Computed values

| crystal | measured | theory | remark | result |
|---|---|---|---|---|
| Pd(111)/TiSi$_2$(111) (C54 type) | - | r2SCAN+rVV10 | this method failed its lab check | work of separation 4.06 J m⁻²; W$_{ad}$ (capped at 2γ_metal) 3.78 J m⁻²; contact angle 0 deg |
| P4$_2$/mnm RuO$_2$(100)/Pnma TlAgTe(001) interface | - | r2SCAN+rVV10 | this method failed a lab check: work of separation | work of separation 0.82 J m⁻² |
| Fm-3m HfO$_2$(111)/F-43m GaN(110) interface | - | r2SCAN+rVV10 | - | work of separation 2.12 J m⁻²; shortest interfacial contact distance 1.87 Å; interfacial dipole energy -0.01 eV |
| Pd(111) on Al2O3(100) (β-gallia structure) | Pd on Al2O3 (α): work of adhesion 1 J/m² ((0001) face, liquid metal, in He, sessile drop contact angle) | r2SCAN+rVV10 | this method failed a lab check: a work of adhesion's change between two substrates | work of separation 0.80 J m⁻²; W$_{ad}$ (capped at 2γ_metal) 0.80 J m⁻²; contact angle 125 deg |
| Fm-3m NiSi$_2$(111)/R-3 Pd$_{20}$Te$_7$(11-20) interface | - | r2SCAN+rVV10 | - | work of separation 2.70 J m⁻²; shortest interfacial contact distance 2.35 Å; ΔΦ (NiSi$_2$ relative to Pd$_{20}$Te$_7$) -0.15 eV |
| R-3c AlF$_3$(11-20)/Pnma SrGd$_2$O$_4$(001) interface | - | r2SCAN+rVV10 | - | work of separation 1.59 J m⁻²; shortest interfacial contact distance 1.79 Å; interfacial dipole energy 3.09 eV |
| P4/mmm FeNi(101)/Cmce KO(110) interface | - | r2SCAN+rVV10 | this method failed a lab check: work of separation | work of separation 2.13 J m⁻² |
| Pm-3m ScRh3(111) on P-3m1 SrMg2Bi2(0001) | - | r2SCAN+rVV10 | this method failed a lab check: work of separation | work of separation 1.95 J m⁻² |